First-principles data

1. rutile GeO2 (P42/mnm) with Mo on 2.08% of the Ge sites (7.5×10²⁰ cm⁻³), periodic array of neutral dopants, at the undoped r2SCAN lattice, no spin-orbit coupling: LAK on r²SCAN geometries (remark: not checked against measurements) calculated mean energy of the lowest majority-spin Mo d gap level relative to the VBM 0.89 eV, calculated bottom of the lowest majority-spin Mo d level in the gap (above the valence band edge) 0.89 eV, calculated upper bound of the lowest majority-spin Mo d level within the band gap, measured from the VBM 0.90 eV, percentage occupation of the lowest majority-spin Mo d-derived level in the band gap 100 %, share on Mo of the lowest majority-spin Mo d level in the gap 80 %
2. Mo_Mg-doped MgZnO2 (Pmc2_1, 3.12% of Mg sites, 6.6×10^20 cm^-3), ordered alloy, periodic array of neutral dopants, at the undoped r2SCAN lattice, site symmetry 1, no spin-orbit coupling: TASK on r²SCAN geometries (remark: not checked against measurements; another form is close in energy, and other methods may prefer it; dopant states pin the Fermi level, so the carrier count is an estimate) calculated mean energy of the lowest majority-spin Mo d gap level relative to the VBM 2.17 eV, calculated bottom of the lowest majority-spin Mo d level in the gap (above the valence band edge) 2.17 eV, calculated upper bound of the lowest majority-spin Mo d level within the band gap, measured from the VBM 2.18 eV, percentage occupation of the lowest majority-spin Mo d-derived level in the band gap 100 %, share on Mo of the lowest majority-spin Mo d level in the gap 78 %